{"formula": "MgZnO2", "sg": "P3m1", "case": "-2% uniaxial strain along [0001]", "experiment": "Mg0.5Zn0.5O (alloy): band gap = 4.5 eV (film, metastable solid solution)", "xc": "HSE06@PBE", "calculated band gap [eV]": 3.6}
{"formula": "ordered Hf0.5Ti0.5Si", "sg": "Cmmm", "xc": "PW91", "calculated band gap [eV]": 0.0}
{"formula": "FeCoNi", "sg": "P3m1", "case": "(0001) biaxial strain, ε_∥ = +1.5%, ε_⊥ = 0", "xc": "PBE", "calculated band gap [eV]": 0.0}
{"formula": "Sr3Zr2O7", "sg": "I4/mmm", "xc": "WC", "calculated band gap [eV]": 3.1}
{"formula": "YInTe2Cl2", "case": "two-dimensional (2D) nanosheet", "xc": "HSE06", "calculated band gap [eV]": 2.7}
{"formula": "ordered InSe0.5S0.5", "case": "two-dimensional (2D) nanosheet", "xc": "WC", "calculated band gap [eV]": 1.8}
{"formula": "mercury telluride", "sg": "F-43m", "experiment": "band gap = 0.0 eV (zincblende, 298 K, zero-gap, direct)", "xc": "HSE06+D3(BJ)", "calculated band gap [eV]": 0.0}
{"formula": "TaNbCN", "sg": "R3m", "case": "sheared by +4.5% between the [1-100] and [0001] axes", "xc": "WC", "calculated band gap [eV]": 0.0}
{"formula": "V2Co3Cu3", "sg": "C2/m", "case": "-4.5% [001] uniaxial strain, lateral dimensions fixed", "xc": "LDA", "calculated band gap [eV]": 0.0}
{"formula": "GaAlNP", "sg": "P3m1", "case": "(0001) in-plane biaxial strain of +1.6%", "xc": "PBE", "calculated band gap [eV]": 0.0}
{"formula": "barium titanate", "sg": "Amm2", "experiment": "BaTiO3 (P4mm): band gap = 3.05 eV (ceramic, 298 K)", "xc": "GW (G₀W₀@PBE)", "calculated band gap [eV]": 3.7}
{"formula": "Cu2In2SSe3", "sg": "C2", "case": "(100) in-plane biaxial strain of +4.5%", "experiment": "CuInS0.5Se1.5 (alloy, I-42d): band gap = 1.0 eV (film, spray pyrolysis)", "xc": "HSE06", "remark": "doubtful: the gap is so narrow that the bands may be crossed or inverted", "calculated band gap [eV]": 0.1}
{"formula": "ScSbSeTe2", "case": "two-dimensional (2D) nanosheet", "xc": "LDA", "calculated band gap [eV]": 1.0}
{"formula": "In3PAsSb", "sg": "Imm2", "case": "(001) in-plane biaxial strain of -0.75%", "xc": "PBE", "calculated band gap [eV]": 0.0}
{"formula": "Mg3ZnO4", "sg": "P4/mmm", "case": "-3.6% uniaxial strain along [001], other dimensions held", "xc": "HSE06@PBE", "calculated band gap [eV]": 4.7}
{"formula": "TeF4", "sg": "P212121", "case": "+4.5% shear strain between [001] and [010]", "xc": "GLLB-SC", "calculated band gap [eV]": 6.1}
{"formula": "Ti3SiO8", "sg": "P2/m", "xc": "HSE06", "calculated band gap [eV]": 3.1}
{"formula": "rutile germanium dioxide", "experiment": "band gap = 4.68 eV (rutile)", "xc": "r2SCAN", "calculated band gap [eV]": 2.3}
{"formula": "PbSiC2", "sg": "P3m1", "xc": "PBE", "calculated band gap [eV]": 0.0}
{"formula": "Sr2Mn2ZnSn3", "sg": "I4mm", "xc": "PBEsol", "calculated band gap [eV]": 0.0}
{"formula": "tungsten disulfide", "case": "two-dimensional (2D) nanosheet", "xc": "HSE06", "calculated band gap [eV]": 2.5}
{"formula": "TiTaNbRu3", "sg": "Pmm2", "case": "(001) in-plane biaxial strain of -1.5%", "xc": "PBEsol", "calculated band gap [eV]": 0.0}
{"formula": "Mo2As2O", "sg": "R-3m", "case": "+3% uniaxial strain along [0001]", "xc": "PBE", "calculated band gap [eV]": 0.0}
{"formula": "GeHf2N4", "sg": "P21/m", "xc": "HSE06", "calculated band gap [eV]": 2.7}